{"compound": "SnSiGe2", "space_group": "Pmc2_1", "system": "neutral germanium-site vacancy (VGe) (site 1 of 2), 32-atom simulation cell, with respect to the elemental phases", "method": "r2SCAN meta-GGA", "remark": "doubtful", "formation energy [eV]": 2.22}
{"compound": "Pt5S4Se3Te3", "space_group": "P3m1", "system": "neutral Te interstitial, 45-atom cell, from the pure elements", "method": "PET-OMat-S (machine-learned potential)", "remark": "doubtful: it includes the strain energy of another functional's geometry", "formation energy [eV]": 2.40}
{"compound": "ScCuSnS3", "space_group": "Cmc2_1", "system": "neutral sulfur-site vacancy (VS) (next to 1 Cu, 2 Sc and 1 Sn), 36-atom simulation cell, with respect to the elemental phases", "method": "r2SCAN+D3(BJ)-ATM+SOC", "remark": "doubtful: it includes the strain energy of another functional's geometry", "formation energy [eV]": 3.42}
{"compound": "HfSe5", "space_group": "Cmcm", "system": "neutral hafnium-site vacancy (VHf), in the hafnium-rich limit, using a cell of 36 atoms", "method": "SevenNet-0 (machine-learned potential)", "remark": "doubtful: it includes the strain energy of another functional's geometry", "formation energy [eV]": 4.54}
{"compound": "Ge2Si9C", "space_group": "Cm", "system": "neutral silicon-site vacancy (VSi) (site 5 of 5), 36-atom simulation cell, with respect to the elemental phases", "method": "HSE06 hybrid DFT", "remark": "doubtful: it includes the strain energy of another functional's geometry", "formation energy [eV]": 2.97}
{"compound": "CaCuIn", "space_group": "P31m", "system": "neutral copper-on-indium antisite (CuIn), 27-atom simulation cell, with respect to the elemental phases", "method": "optB88-vdW", "remark": "doubtful: it includes the strain energy of another functional's geometry", "formation energy [eV]": 0.75}
{"compound": "MgZrPd2", "space_group": "P4/mmm", "system": "neutral palladium-on-magnesium antisite (PdMg), 32-atom simulation cell, with respect to the elemental phases", "method": "r2SCAN+D3(BJ)-ATM+SOC", "remark": "doubtful: it includes the strain energy of another functional's geometry", "formation energy [eV]": 0.33}
{"compound": "ZrTiSe2Te2", "system": "neutral Te-on-Se antisite in a sheet, 36-atom cell, from the pure elements", "method": "HSE06 hybrid DFT", "remark": "doubtful: it includes the strain energy of another functional's geometry", "formation energy [eV]": 0.70}
{"compound": "SrIr2B2", "space_group": "Fddd", "system": "neutral iridium-site vacancy (VIr), 30-atom simulation cell, with respect to the elemental phases", "method": "r2SCAN meta-GGA", "formation energy [eV]": 3.02}
{"compound": "RbScHgBr6", "space_group": "P312", "system": "neutral bromine-site vacancy (VBr), 27-atom simulation cell, with respect to the elemental phases", "method": "HSE06 hybrid DFT", "remark": "doubtful: it includes the strain energy of another functional's geometry", "formation energy [eV]": 2.14}
{"compound": "Ti8ZnSb2", "space_group": "P-1", "system": "neutral zinc-on-titanium antisite (ZnTi) (site 1 of 4), 33-atom simulation cell, with respect to the elemental phases", "method": "DFT (PBEsol)", "remark": "doubtful: it relaxed to a cell whose proportions differ from the given one's by over 8%", "formation energy [eV]": 0.20}
{"compound": "Na2LiTlCl6", "space_group": "R3", "system": "neutral sodium-site vacancy (VNa) (site 2 of 2), 40-atom simulation cell, with respect to the elemental phases", "method": "r2SCAN meta-GGA", "formation energy [eV]": 5.52}
{"compound": "Zr2ZnSi", "space_group": "Amm2", "system": "neutral Zr vacancy (next to 3 Si and 4 Zn), 28-atom cell, from the pure elements", "method": "DFT-LDA", "remark": "doubtful: it includes the strain energy of another functional's geometry", "formation energy [eV]": 4.04}
{"compound": "CoGeTe", "space_group": "Pbca", "system": "neutral Te-on-Co antisite, 24-atom cell, from the pure elements", "method": "r2SCAN+rVV10", "formation energy [eV]": 3.35}
{"compound": "Y4Sc3InN8", "space_group": "P2/m", "system": "neutral Sc vacancy (site 1 of 2), 32-atom cell, from the pure elements", "method": "HSE06 hybrid DFT", "remark": "doubtful: it includes the strain energy of another functional's geometry", "formation energy [eV]": 11.04}
{"compound": "Ti3AlO", "space_group": "Cmcm", "system": "neutral aluminum-on-titanium antisite (AlTi) (15-fold site), 30-atom simulation cell, with respect to the elemental phases", "method": "r2SCAN meta-GGA", "formation energy [eV]": 1.19}
{"compound": "Ba2LaZrO6", "space_group": "C2/m", "system": "neutral zirconium-on-barium antisite (ZrBa), 30-atom simulation cell, with respect to the elemental phases", "method": "PET-MAD-S 1.6 (machine-learned potential)", "formation energy [eV]": -5.92}
{"compound": "Sr3Ti2AlO9", "space_group": "P-3m1", "system": "neutral oxygen-site vacancy (VO) (next to 2 Ti), 45-atom simulation cell, with respect to the elemental phases", "method": "r2SCAN meta-GGA", "remark": "doubtful", "formation energy [eV]": -0.06}
{"compound": "PdSnS4", "space_group": "C2/m", "system": "neutral sulfur-on-tin antisite (SSn), 36-atom simulation cell, with respect to the elemental phases", "method": "SevenNet-l3i5+D3(BJ) (machine-learned potential)", "formation energy [eV]": 2.55}
{"compound": "NaInSeTe", "space_group": "Cc", "system": "neutral tellurium-site vacancy (VTe), 32-atom simulation cell, with respect to the elemental phases", "method": "HSE06 hybrid DFT", "remark": "doubtful: it includes the strain energy of another functional's geometry", "formation energy [eV]": 1.78}
{"compound": "W2TiMoS8", "space_group": "P3m1", "system": "neutral S vacancy (site 6 of 8), 48-atom cell, from the pure elements", "method": "r2SCAN+D3(BJ)+SOC", "remark": "doubtful: it includes the strain energy of another functional's geometry", "formation energy [eV]": 3.70}
{"compound": "Ge6S3Se2Te", "space_group": "Cm", "system": "neutral tellurium-on-selenium antisite (TeSe) (site 2 of 2), 36-atom simulation cell, with respect to the elemental phases", "method": "SG4", "remark": "doubtful: it includes the strain energy of another functional's geometry", "formation energy [eV]": 0.42}
{"compound": "V6SiC3", "space_group": "P2_1/m", "system": "neutral vanadium-site vacancy (v(V)) (site 3 of 6), 40-atom simulation cell, with respect to the elemental phases", "method": "PET-MAD-S 1.6 (machine-learned potential)", "formation energy [eV]": 2.68}
{"compound": "Pb7STe6", "space_group": "P-1", "system": "neutral lead-site vacancy (VPb) (site 1 of 4), 28-atom simulation cell, with respect to the elemental phases", "method": "r2SCAN+rVV10", "formation energy [eV]": 2.33}
{"compound": "B5N3P2", "space_group": "Imm2", "system": "neutral boron-on-phosphorus antisite (BP), 70-atom simulation cell, with respect to the elemental phases", "method": "DFT-LDA", "remark": "doubtful: it includes the strain energy of another functional's geometry", "formation energy [eV]": 1.06}
{"compound": "TaSi2C3", "space_group": "Cm", "system": "neutral carbon-on-silicon antisite (CSi) (site 4 of 4), 36-atom simulation cell, with respect to the elemental phases", "method": "r2SCAN meta-GGA", "formation energy [eV]": 3.51}
{"compound": "Mg2TiGa", "space_group": "P4/mmm", "system": "neutral Ti vacancy, 32-atom cell, from the pure elements", "method": "r2SCAN+rVV10", "formation energy [eV]": 1.25}
{"compound": "Mn7Fe", "space_group": "Fm-3m", "system": "neutral iron-on-manganese antisite (FeMn) (next to 12 Mn), in the iron-rich limit, using a cell of 32 atoms", "method": "r2SCAN meta-GGA", "remark": "doubtful", "formation energy [eV]": 0.01}
{"compound": "V2CuAl", "space_group": "P4/mmm", "system": "neutral Cu-on-V antisite, 32-atom cell, from the pure elements", "method": "DFT (PBEsol)", "formation energy [eV]": 0.62}
{"compound": "TiPtAuCu", "space_group": "I-4m2", "system": "neutral Au vacancy, 32-atom cell, from the pure elements", "method": "DFT-LDA", "remark": "doubtful: it includes the strain energy of another functional's geometry", "formation energy [eV]": 1.94}
{"compound": "La2Pd2In", "space_group": "P4/mbm", "system": "neutral lanthanum-on-palladium antisite (LaPd), 30-atom simulation cell, with respect to the elemental phases", "method": "DFT (PBEsol)", "formation energy [eV]": 2.62}
{"compound": "Sc2ZrAl6", "space_group": "P6/mmm", "system": "neutral aluminum-on-scandium antisite (AlSc), 54-atom simulation cell, with respect to the elemental phases", "method": "PET-OMat-S (machine-learned potential)", "formation energy [eV]": 1.51}